Computed values

crystal	symmetry	system	theory	remark	result
Ta₂WTi	Fm3̄m, no. 225	-	rSCAN	-	D(E) averaged from about 0.2 eV below to about 0.2 eV above E_F 1.404 states/eV per atom
Lu₆NbO₁₂	R3̄, no. 148	-	DFT-r2SCAN	-	ρ_calc 9.168 g/cm³; average nearest-neighbor distance ⟨d_NN⟩ 2.092 Å; unit cell dimension a 9.596 Å; lattice parameter c 9.094 Å; avg. NN distance at the Lu site (7 neighbors) 2.280 Å
In₄AlP₃As₂	R3m, no. 160	-	DFT-r2SCAN	-	unit cell dimension a 4.170 Å; lattice parameter c 51.19 Å; ρ_calc 4.712 g/cm³; average nearest-neighbor distance ⟨d_NN⟩ 2.520 Å
Li6SbO5I	F-43m	-	DFT-HSE06	-	computed bandgap 3.8 eV
EuMnSbF	Pmmn, no. 59	at a pressure of 4.5 GPa	DFT-PBEsol	-	unit cell dimension a 4.033 Å; b lattice parameter 4.090 Å; lattice parameter c 8.849 Å; ρ_calc 7.910 g/cm³; average nearest-neighbor distance ⟨d_NN⟩ 2.518 Å; min. F–1NN distance 2.440 Å
CsNaS	P4₂/mmc, no. 131	-	DFT-PBEsol	-	computed bandgap 1.1 eV
Ni2ZrGe2	I4/mmm	-	PBEsol+DMFT	-	long-time d-shell moment in the paramagnet (maximum over sites) 0.066 μB; largest equal-time local magnetic moment of any d shell 0.970 μB; quasiparticle mass renormalisation 1.181
NaAlS₂	P3̄m1, no. 164	-	evGW0@r²SCAN	-	computed bandgap 4.6 eV
Sr₃BPO₃	P6₃/mmc, no. 194	-	DFT-PBEsol	-	computed lowest direct band-gap energy E_dir 2.280 eV
VWO₅	Amm2, no. 38	-	DFT-r2SCAN	-	magnetic moment 0.1 μB/atom
MnFeInGa	Pmmm, no. 47	(010) plane strained biaxially by -3%	r²SCAN+SOC	-	computed bandgap 0.0 eV
MgCd4Se5	R3m	-	AM05	-	directional harmonic mean hole mass ⟨1/m_h*⟩⁻¹ 0.240 mₑ
Ag2Pd2AuSn	P1	-	PET-OMat-S (machine-learned potential)	-	shear sound speed (polycrystalline) 1.481 km s⁻¹; Debye temperature from elastic constants 191.9 K
RbLiTiF6	P312	-	evGW@r²SCAN	-	computed bandgap 11.9 eV
Ga₄BP₄Sb	R3m, no. 160	at a pressure of 3 GPa	LAK	-	D(E) averaged from about 0.2 eV below to about 0.2 eV above E_F 0.091 states/eV per atom
Zr₆Ta₃Ir₂Rh	Cmmm, no. 65	-	DFT-PBEsol	-	unit cell dimension a 4.649 Å; b lattice parameter 13.95 Å; lattice parameter c 6.820 Å; ρ_calc 11.84 g/cm³; average nearest-neighbor distance ⟨d_NN⟩ 2.852 Å; min. Ta–1NN distance 2.936 Å
Ca₂GeTe₃	P3̄m1, no. 164	-	DD-r²SCANH	-	computed bandgap 2.3 eV
MgMn₂O₈	P3̄m1, no. 164	-	HSE06+D3	doubtful: it relaxed to a cell whose proportions differ from the given one's by over 8%	mean atomic volume 15 Å^3/atom
KNaCa₂Cl₂Br₄	Amm2, no. 38	-	DFT-r2SCAN	-	mean atomic volume 29 Å^3/atom
La₃CdAl₃Ge₂	P6̄2m, no. 189	-	PET-MAD-S 1.6 (machine-learned potential)	-	G_Hill 27.00 GPa; E_VRH 71.38 GPa; elastic constant C11 84.13 GPa; elastic constant C12 53.84 GPa; elastic constant C13 51.84 GPa; elastic constant C33 126.5 GPa
Zr4RhGe	I422	-	DFT-HSE06	-	D(E) averaged from about 0.2 eV below to about 0.2 eV above E_F 0.698 states/eV per atom; G_Hill 32.96 GPa; E_VRH 91.31 GPa; elastic constant C11 197.4 GPa; elastic constant C12 99.95 GPa; elastic constant C13 110.9 GPa
Sr₂Ag₃In	Cm, no. 8	-	DFT-PBEsol	-	D(E) averaged from about 0.2 eV below to about 0.2 eV above E_F 0.596 states/eV per atom; G_Hill 16.06 GPa; E_VRH 43.30 GPa; ν_VRH 0.348; polycrystalline longitudinal sound velocity 3.218 km s⁻¹; shear sound speed (polycrystalline) 1.553 km s⁻¹
K2NaBi	F-43m	-	PET-OMat-S (machine-learned potential)	without LO-TO splitting	highest phonon wavenumber at q = 0 (without LO–TO splitting) 119 cm-1
Zn4STe3	Pmm2	-	HISS+SOC	-	computed lowest direct band-gap energy E_dir 2.045 eV